Calculated properties

Formula & Space group & Method & Remark & Result \\
\hline
Mo₃Nb₂ & P4/mmm & PET-OMAD-S (machine-learned potential) & - & energy of formation -0.09 eV per atom \\
PbGaAlBr₆ & R3 & DFT-LDA & doubtful: it includes the strain energy of another functional's geometry & energy of mixing from Ga2PbBr6 and Al2PbBr6 in the R3 structure -15.66 meV/atom \\